r2SCAN+U gives Ni2TeO6 [P42/mnm] a nearest neighbours (Ni–O) of 1.92 Å and a nearest neighbours (Te–O) of 1.93 Å. r2SCAN predicts that TaCoNiRu [Pmmm] has a nearest neighbours (Co–Ru) of 2.62 Å and a nearest neighbours (Ta–Ni) of 2.62 Å. r2SCAN gives ordered In₁.₅Al₀.₅F₃ [Fmmm] a hole mass (along a) of 0.33 m_e, a hole mass (along b) of 0.95 m_e and a hole mass (along c) of 12 m_e. r2SCAN predicts that Ca₂Au₂In [P4/mbm] has a reflectance (450 nm) of 55 %, a reflectance (550 nm) of 58 %, a reflectance (633 nm) of 61 % and a reflectance (650 nm) of 61 %. r2SCAN gives Y3CuAu2 [P-3m1] a unscreened plasma energy of free electrons of 4.47 eV, a least unscreened plasma energy over polarisations of 4.32 eV, a lowest plasmon of 12.01 eV, a plasmonic quality −ε1/ε2 at 633 nm of 0.72, a sunlight absorbed by an opaque piece of 38 % and a daylight through a 10 nm film of 57 %. r2SCAN gives YFeGa [C2/m] a formation energy of -0.27 eV/atom. r2SCAN+rVV10 shifted to the HSE06 gap gives SrCaMgAsP [Cmc21] a refractive index at 589 nm (along a) of 3.13, a refractive index at 589 nm (along b) of 3.11 and a refractive index at 589 nm (along c) of 3.13. r2SCAN gives Ho₆Zn₂₃ [Fm3̄m] an electrons outside the atoms per formula unit of 0.24. r2SCAN predicts that LaMgRu [C2/m] (remark: metallic, and in good metals electrons carry most of the heat) has a bulk over shear modulus of 2.39, a longitudinal sound speed of 3.88 km/s, a transverse sound speed of 2.01 km/s, a mean sound speed of 2.25 km/s, a Debye temperature of 235 K and a minimum lattice thermal conductivity of 0.54 W/(m K). r2SCAN gives hcp In a reflectance (450 nm) of 93 %, a reflectance (550 nm) of 93 %, a reflectance (633 nm) of 93 % and a reflectance (650 nm) of 93 %. r2SCAN gives Sc₂MoMn₅B₂ [P4/mbm] a magnetic moment of 1.01 μB/atom. HSE06 gives ZrIBr₂ [Ama2] a sizes of the largest moments within atomic spheres (Zr) of 0.24 μB.